formula, space group, theory, remark, result
cubic Sr₅Nb₈O₂₄, "Pm3̄m, #221", r²SCAN, -, volume 13.6 Å³/atom
rhombohedral Sn₃Sb₄, "R3̄m, #166", r²SCAN, on (0001), potential of zero charge in r2SCAN -0.45 V; double layer's capacitance in r2SCAN 14.8 μF/cm²